Computed values

compound; space group; theory; energy of mixing from GaAlTeS and GaAlSeS in the P3m1 structure [meV/atom]
Ga2Al2TeSeS2; Pm; PET-OMat-S+D3(BJ) (machine-learned potential); 1.718